Relaxed structures from a DFT study of Ge on B's site at the B core of the 90° Shockley partial in BAs (F-43m)

They can include metastable forms and reference structures, such as a clean host or a free molecule. Learned potentials proposed many of the starting structures, and made any amorphous part.

The defect in the dipole's cell (As288B287Ge, charge +1), relaxed in r2SCAN:
576
Lattice="16.5858 -16.6472 0.0114 18.557 16.6472 -0.0169 0 0 13.5337" pbc="T T T"
As 17.321 -14.204 0.025
B 19.232 -13.492 0.028
As 13.286 -11.443 0.017
As 19.149 -11.421 0.018
B 15.238 -10.738 0.018
B 21.067 -10.701 0.015
As 9.281 -8.68 0.016
As 15.204 -8.656 0.013
As 21.04 -8.647 0.01
B 17.162 -7.966 0.013
As 17.181 -5.89 0.012
As 22.987 -5.914 0.004
B 24.933 -5.259 0.021
B 7.248 -5.188 0.01
B 13.266 -5.178 0.007
B 19.145 -5.202 0.009
As 24.965 -3.208 0.03
As 7.173 -3.104 0.01
As 13.349 -3.091 0.009
As 19.228 -3.128 0.009
B 3.204 -2.431 0.027
B 15.362 -2.414 0.008
B 21.199 -2.448 0.001
As 15.582 -0.34 0.021
B 0.966 0.355 0.037
B 17.566 0.353 0.003
As 17.798 2.425 0.009
As 29.996 2.377 0.016
As 6.493 2.496 0.013
As 12.076 2.563 0.034
B 25.824 3.014 0.035
B 19.786 3.119 0.006
B 31.936 3.128 0.011
B 14.012 3.182 0.012
As 25.848 5.133 0.016
As 14.082 5.233 0.011
As 19.89 5.193 0.007
B 27.839 5.844 0.004
B 16.025 5.906 0.007
B 21.872 5.874 0.009
As 10.254 7.986 -0.003
As 16.054 7.966 0.007
As 21.903 7.958 0.007
B 12.194 8.642 0.017
B 23.871 8.648 0.011
B 17.994 8.66 0.003
As 12.183 10.68 0.033
As 17.973 10.73 0.002
As 23.851 10.742 0.004
B 14.104 11.375 -0.003
B 19.91 11.43 0.002
As 19.829 13.506 0.002
B 15.938 14.18 -0.006
B 26.906 -2.583 0.11
As 2.958 -0.342 0.077
B 6.711 0.391 0.098
B 11.604 0.58 0.303
As 27.213 -0.588 0.412
B 9.97 0.584 1.061
As 29.486 -0.555 1.545
As 10.314 -3.035 1.61
As 9.333 2.555 1.552
As 14.404 -14.214 1.712
B 16.33 -13.499 1.715
As 16.235 -11.428 1.709
As 22.038 -11.392 1.697
B 12.256 -10.784 1.707
B 18.171 -10.729 1.708
As 12.238 -8.674 1.699
As 18.137 -8.658 1.703
As 23.929 -8.638 1.686
B 8.29 -7.969 1.71
B 14.213 -7.97 1.706
B 20.079 -7.961 1.702
B 25.875 -7.999 1.699
As 25.873 -5.972 1.707
As 14.233 -5.876 1.705
As 20.097 -5.898 1.7
As 8.289 -5.846 1.699
B 16.216 -5.195 1.704
B 22.046 -5.218 1.698
B 10.284 -5.143 1.656
As 22.114 -3.152 1.698
As 4.232 -3.108 1.72
As 16.3 -3.115 1.706
B 29.699 -2.581 1.697
B 24.065 -2.491 1.715
B 6.185 -2.371 1.734
B 12.394 -2.356 1.681
B 18.289 -2.426 1.699
As 18.489 -0.353 1.689
As 24.239 -0.408 1.682
B 20.489 0.343 1.666
B 33.221 0.347 1.686
B 14.704 0.367 1.723
As 14.909 2.443 1.705
As 20.747 2.412 1.689
As 3.633 2.458 1.71
B 28.87 2.982 1.704
B 16.87 3.128 1.702
B 22.782 3.075 1.692
B 5.513 3.198 1.694
B 11.187 3.315 1.693
As 28.827 5.119 1.695
As 16.968 5.199 1.699
As 22.859 5.166 1.696
As 11.209 5.318 1.699
B 24.859 5.832 1.717
B 13.147 5.94 1.701
B 18.929 5.892 1.697
B 7.357 5.984 1.658
As 13.161 7.976 1.707
As 18.965 7.967 1.697
As 24.876 7.951 1.703
B 15.091 8.658 1.699
B 20.923 8.661 1.696
As 15.072 10.712 1.698
As 20.905 10.743 1.696
B 16.992 11.419 1.693
B 22.858 11.452 1.697
As 16.915 13.485 1.687
B 18.823 14.199 1.692
As 18.603 16.29 1.702
B 27.804 -5.319 1.756
As 27.798 -3.292 1.8
As 12.738 -0.283 1.765
B 3.936 0.378 1.775
As 26.738 2.314 1.776
As 5.992 -0.27 1.882
B 26.194 0.284 1.939
As 9.872 -0.238 3.065
B 9.409 -2.302 3.296
As 32.269 -0.384 3.344
B 23.307 0.306 3.343
B 30.231 0.31 3.317
B 8.347 3.285 3.263
As 8.33 5.307 3.321
As 17.327 -14.202 3.406
B 19.237 -13.488 3.409
As 13.281 -11.451 3.396
As 19.149 -11.423 3.4
B 15.235 -10.744 3.397
B 21.068 -10.718 3.394
As 9.28 -8.686 3.399
As 15.204 -8.662 3.395
As 21.037 -8.662 3.392
B 11.252 -7.961 3.388
B 17.162 -7.969 3.394
B 22.967 -7.976 3.383
As 17.183 -5.894 3.392
As 22.972 -5.938 3.39
As 11.262 -5.846 3.372
B 24.914 -5.316 3.393
B 13.256 -5.164 3.397
B 19.144 -5.202 3.391
B 7.307 -5.113 3.398
As 24.928 -3.298 3.398
As 30.638 -3.209 3.408
As 13.317 -3.067 3.405
As 19.227 -3.131 3.388
As 7.294 -2.974 3.394
B 3.188 -2.433 3.403
B 15.348 -2.407 3.402
B 21.19 -2.445 3.385
As 21.356 -0.37 3.369
As 2.954 -0.341 3.421
As 15.568 -0.334 3.434
B 0.981 0.358 3.394
B 11.814 0.4 3.448
B 17.575 0.354 3.405
As 17.806 2.426 3.392
As 23.716 2.364 3.413
As 29.964 2.384 3.377
As 12.037 2.486 3.377
As 6.467 2.561 3.398
B 13.985 3.146 3.393
B 19.796 3.117 3.385
B 31.923 3.117 3.378
As 25.843 5.126 3.434
As 14.068 5.212 3.391
As 19.896 5.195 3.386
B 27.839 5.836 3.396
B 16.016 5.893 3.389
B 21.881 5.878 3.387
B 10.251 5.975 3.381
As 10.252 7.998 3.391
As 16.048 7.956 3.388
As 21.914 7.97 3.386
B 12.195 8.64 3.403
B 17.989 8.655 3.388
B 23.889 8.671 3.39
As 12.188 10.671 3.423
As 17.969 10.726 3.385
As 23.884 10.783 3.384
B 14.101 11.384 3.397
B 19.904 11.426 3.385
As 19.821 13.501 3.382
B 15.934 14.181 3.377
B 26.825 -2.594 3.508
B 25.814 3.007 3.477
B 6.918 0.565 3.69
As 26.513 -0.592 3.812
B 8.565 0.556 4.401
As 24.227 -0.564 4.929
As 9.19 2.522 4.935
As 10.298 -3.014 5.042
B 33.21 0.346 5.046
B 7.369 5.957 5.036
As 14.389 -14.217 5.089
B 16.321 -13.505 5.094
As 16.229 -11.432 5.092
As 22.035 -11.385 5.093
B 12.282 -10.754 5.088
B 18.166 -10.733 5.09
As 12.255 -8.663 5.078
As 18.132 -8.663 5.088
As 23.935 -8.649 5.069
B 8.288 -7.971 5.09
B 14.223 -7.964 5.084
B 20.072 -7.969 5.083
B 25.872 -7.985 5.09
As 25.873 -5.955 5.099
As 14.243 -5.877 5.081
As 20.086 -5.91 5.083
As 8.29 -5.848 5.085
B 27.808 -5.305 5.125
B 16.223 -5.195 5.083
B 22.03 -5.238 5.079
B 10.278 -5.134 5.066
As 22.082 -3.19 5.078
As 4.216 -3.123 5.084
As 16.313 -3.119 5.083
B 24.023 -2.577 5.074
B 29.658 -2.506 5.088
B 6.152 -2.369 5.081
B 18.3 -2.425 5.081
B 12.349 -2.349 5.119
As 18.506 -0.351 5.087
As 29.476 -0.412 5.056
B 20.482 0.348 5.069
B 3.835 0.375 5.121
B 14.604 0.373 5.139
As 14.898 2.443 5.089
As 20.736 2.419 5.082
As 3.632 2.463 5.09
B 16.868 3.124 5.081
B 22.752 3.098 5.083
B 28.952 3.086 5.096
B 5.517 3.217 5.092
B 11.131 3.182 5.06
As 11.178 5.24 5.065
As 16.968 5.198 5.081
As 22.849 5.181 5.084
As 28.878 5.172 5.083
B 13.123 5.903 5.082
B 18.93 5.888 5.079
B 24.846 5.856 5.101
As 13.148 7.952 5.089
As 18.965 7.964 5.078
As 24.871 7.963 5.086
B 15.085 8.639 5.08
B 20.922 8.655 5.078
As 15.072 10.693 5.079
As 20.902 10.737 5.075
B 16.989 11.416 5.076
B 22.853 11.442 5.075
As 16.917 13.488 5.071
B 18.829 14.2 5.072
As 18.614 16.291 5.059
As 27.796 -3.274 5.161
As 5.791 -0.284 5.169
As 12.535 -0.26 5.231
As 26.986 2.347 5.165
B 27.527 0.306 5.328
As 8.672 -0.279 6.388
As 11.279 -5.873 6.743
B 9.132 -2.344 6.659
As 21.433 -0.378 6.729
As 32.349 -0.376 6.749
B 23.484 0.306 6.7
B 30.409 0.306 6.717
As 23.755 2.373 6.745
B 8.347 3.255 6.669
As 8.323 5.285 6.721
As 17.321 -14.203 6.788
B 19.232 -13.491 6.787
As 13.286 -11.443 6.784
As 19.148 -11.42 6.782
B 15.238 -10.738 6.785
B 21.064 -10.698 6.775
As 9.282 -8.682 6.782
As 15.204 -8.657 6.78
As 21.038 -8.645 6.775
B 11.259 -7.975 6.765
B 17.162 -7.966 6.78
B 22.975 -7.96 6.761
As 17.182 -5.89 6.779
As 22.987 -5.913 6.771
B 24.932 -5.258 6.788
B 7.253 -5.177 6.775
B 13.27 -5.182 6.772
B 19.145 -5.202 6.776
As 24.965 -3.208 6.798
As 30.639 -3.225 6.763
As 7.183 -3.086 6.765
As 13.357 -3.095 6.769
As 19.228 -3.128 6.776
B 3.204 -2.431 6.788
B 15.369 -2.416 6.772
B 21.199 -2.448 6.768
As 2.959 -0.341 6.82
As 15.603 -0.341 6.779
B 0.967 0.355 6.793
B 6.739 0.402 6.837
B 17.579 0.353 6.766
As 17.802 2.426 6.774
As 29.995 2.376 6.783
As 6.489 2.494 6.773
As 12.081 2.563 6.783
B 25.823 3.014 6.802
B 19.789 3.12 6.772
B 31.936 3.127 6.778
B 14.015 3.185 6.773
As 25.848 5.132 6.783
As 14.083 5.233 6.775
As 19.892 5.194 6.773
B 27.839 5.843 6.771
B 10.25 5.949 6.754
B 16.025 5.906 6.772
B 21.874 5.875 6.775
As 10.251 7.979 6.762
As 16.054 7.965 6.773
As 21.905 7.96 6.773
B 12.191 8.638 6.783
B 17.994 8.66 6.77
B 23.873 8.652 6.777
As 12.182 10.677 6.8
As 17.973 10.73 6.768
As 23.855 10.747 6.769
B 14.103 11.374 6.763
B 19.91 11.431 6.768
As 19.829 13.506 6.767
B 15.937 14.179 6.76
B 26.906 -2.583 6.877
B 11.654 0.573 7.022
As 27.212 -0.588 7.18
B 10 0.557 7.672
As 10.319 -3.057 8.334
As 29.487 -0.555 8.312
As 9.342 2.526 8.29
As 23.93 -8.643 8.445
B 10.287 -5.158 8.405
B 12.406 -2.359 8.439
As 24.239 -0.408 8.449
B 20.49 0.343 8.434
B 5.503 3.209 8.444
B 11.187 3.306 8.448
B 7.357 5.975 8.406
As 14.405 -14.214 8.478
B 16.331 -13.5 8.481
As 16.235 -11.428 8.475
As 22.033 -11.386 8.456
B 12.256 -10.785 8.474
B 18.171 -10.73 8.474
As 12.238 -8.675 8.466
As 18.137 -8.659 8.471
B 8.289 -7.97 8.475
B 14.213 -7.971 8.473
B 20.078 -7.961 8.468
B 25.874 -8.001 8.463
As 25.873 -5.973 8.473
As 14.233 -5.877 8.472
As 20.096 -5.897 8.468
As 8.289 -5.847 8.46
B 27.803 -5.319 8.522
B 16.216 -5.195 8.472
B 22.045 -5.218 8.465
As 22.113 -3.151 8.465
As 4.229 -3.112 8.483
As 16.301 -3.114 8.474
B 29.699 -2.581 8.464
B 24.065 -2.491 8.482
B 6.183 -2.375 8.489
B 18.29 -2.426 8.467
As 18.491 -0.353 8.457
As 12.788 -0.279 8.5
B 33.224 0.347 8.451
B 3.917 0.375 8.515
B 14.737 0.372 8.478
As 26.738 2.313 8.543
As 14.915 2.447 8.466
As 20.748 2.412 8.457
As 3.628 2.458 8.47
B 28.87 2.982 8.471
B 16.874 3.131 8.467
B 22.782 3.076 8.459
As 28.828 5.119 8.462
As 16.97 5.201 8.464
As 22.859 5.166 8.463
As 11.207 5.311 8.459
B 24.859 5.831 8.484
B 13.146 5.937 8.465
B 18.931 5.893 8.464
As 13.16 7.973 8.473
As 18.965 7.967 8.463
As 24.876 7.951 8.469
B 15.09 8.657 8.465
B 20.923 8.661 8.463
As 15.071 10.712 8.464
As 20.905 10.743 8.461
B 16.991 11.418 8.46
B 22.858 11.45 8.461
As 16.915 13.485 8.454
B 18.824 14.199 8.457
As 18.607 16.29 8.464
As 27.798 -3.292 8.567
As 5.951 -0.283 8.579
B 26.194 0.284 8.706
As 10.016 -0.347 9.609
B 9.431 -2.353 10.036
B 8.341 3.282 10.017
B 22.968 -7.98 10.145
As 11.26 -5.842 10.136
As 21.355 -0.37 10.138
As 32.273 -0.384 10.111
B 23.306 0.306 10.111
B 30.233 0.31 10.083
As 29.965 2.384 10.144
As 12.042 2.489 10.134
B 31.924 3.117 10.145
As 8.324 5.311 10.073
B 10.252 5.971 10.142
As 23.883 10.782 10.15
As 19.821 13.5 10.148
B 15.935 14.181 10.144
As 17.326 -14.203 10.172
B 19.236 -13.49 10.175
As 13.281 -11.45 10.164
As 19.149 -11.424 10.166
B 15.236 -10.744 10.165
B 21.068 -10.718 10.16
As 9.279 -8.685 10.165
As 15.204 -8.662 10.163
As 21.037 -8.662 10.158
B 11.251 -7.959 10.155
B 17.162 -7.969 10.162
As 17.183 -5.893 10.161
As 22.972 -5.941 10.154
B 24.914 -5.317 10.159
B 13.255 -5.162 10.163
B 19.144 -5.202 10.159
B 7.307 -5.114 10.162
As 24.928 -3.298 10.165
As 30.638 -3.209 10.175
As 13.316 -3.065 10.172
As 19.226 -3.131 10.157
As 7.291 -2.972 10.151
B 3.189 -2.436 10.168
B 15.348 -2.406 10.17
B 21.189 -2.445 10.153
As 2.952 -0.343 10.182
As 15.568 -0.332 10.204
B 0.981 0.357 10.159
B 11.861 0.398 10.181
B 17.575 0.355 10.175
As 17.805 2.427 10.159
As 23.716 2.364 10.181
As 6.437 2.581 10.154
B 25.814 3.007 10.244
B 13.99 3.147 10.157
B 19.795 3.117 10.152
As 25.843 5.126 10.201
As 14.071 5.214 10.155
As 19.896 5.196 10.153
B 27.839 5.836 10.163
B 16.018 5.894 10.155
B 21.88 5.878 10.154
As 10.251 7.997 10.154
As 16.049 7.957 10.154
As 21.913 7.97 10.152
B 12.196 8.639 10.169
B 17.99 8.655 10.154
B 23.89 8.67 10.156
As 12.188 10.671 10.189
As 17.97 10.726 10.152
B 14.101 11.384 10.163
B 19.905 11.425 10.151
B 26.825 -2.595 10.275
B 6.672 0.553 10.355
As 26.513 -0.592 10.579
Ge 8.56 0.486 11.167
As 24.227 -0.564 11.696
As 9.233 2.692 11.747
As 12.253 -8.658 11.846
As 23.935 -8.648 11.834
As 14.24 -5.874 11.849
B 22.031 -5.241 11.845
B 10.274 -5.133 11.835
As 22.083 -3.192 11.845
As 10.299 -3.012 11.818
B 24.023 -2.577 11.841
B 18.297 -2.425 11.849
As 29.477 -0.412 11.822
B 20.479 0.348 11.838
B 33.213 0.346 11.814
As 20.734 2.418 11.85
B 16.865 3.124 11.849
B 11.182 3.221 11.832
As 16.966 5.198 11.848
As 11.198 5.269 11.833
B 13.138 5.918 11.849
B 18.929 5.887 11.846
B 7.368 5.957 11.802
As 18.964 7.963 11.845
B 15.09 8.644 11.847
B 20.922 8.654 11.845
As 15.074 10.697 11.845
As 20.901 10.735 11.842
B 16.992 11.418 11.843
B 22.852 11.437 11.842
As 16.919 13.489 11.838
B 18.831 14.2 11.84
As 18.619 16.291 11.829
As 14.39 -14.217 11.857
B 16.322 -13.506 11.863
As 16.23 -11.433 11.859
As 22.033 -11.384 11.863
B 12.281 -10.752 11.856
B 18.167 -10.735 11.858
As 18.132 -8.664 11.855
B 8.288 -7.971 11.857
B 14.221 -7.961 11.852
B 20.073 -7.971 11.851
B 25.873 -7.986 11.856
As 25.873 -5.955 11.864
As 20.087 -5.911 11.85
As 8.287 -5.849 11.852
B 27.808 -5.305 11.892
B 16.221 -5.194 11.851
As 27.796 -3.274 11.927
As 4.212 -3.129 11.852
As 16.31 -3.117 11.852
B 29.659 -2.506 11.855
B 6.15 -2.378 11.85
B 12.345 -2.349 11.887
As 18.501 -0.351 11.858
B 3.803 0.371 11.904
B 14.589 0.375 11.91
As 26.986 2.347 11.932
As 14.892 2.443 11.859
As 3.624 2.462 11.862
B 22.751 3.098 11.85
B 28.953 3.086 11.863
B 5.511 3.217 11.866
As 22.848 5.18 11.851
As 28.878 5.173 11.85
B 24.846 5.855 11.867
As 13.154 7.962 11.856
As 24.871 7.962 11.853
As 5.74 -0.3 11.957
As 12.507 -0.261 12.005
B 27.528 0.306 12.094
As 8.658 -0.356 13.407
B 11.256 -7.968 13.535
B 22.976 -7.962 13.53
As 11.274 -5.862 13.519
As 30.64 -3.224 13.53
B 9.136 -2.395 13.478
As 21.433 -0.379 13.495
As 32.35 -0.376 13.516
B 23.484 0.305 13.467
B 30.409 0.306 13.483
As 23.755 2.373 13.512
B 8.34 3.296 13.476
As 8.318 5.316 13.505
B 10.255 5.957 13.526
